With MACE-MPA-0 (machine-learned potential), we obtain for ordered Mg0.5Zn0.25Cd0.25Se0.25Te0.75 (Pm, No. 6) (remark: without LO-TO splitting) a highest zone-center phonon frequency of 247 cm-1.
Calculations on Pt2Ni3CuAl6 (Amm2, No. 38) with PET-OMat-S (machine-learned potential) (remark: without LO-TO splitting) yield a highest zone-center phonon frequency of 350 cm-1.
With DFT-PBEsol, we obtain for Sr2RhCoN (P4/mmm, No. 123) (remark: without LO-TO splitting) a highest zone-center phonon frequency of 803 cm-1.
Calculations on C6H22F4N2Sn (P-1) with PET-MAD-S 1.6+D3(BJ) (machine-learned potential) (remark: without LO-TO splitting) yield a highest zone-center phonon frequency of 3168 cm-1.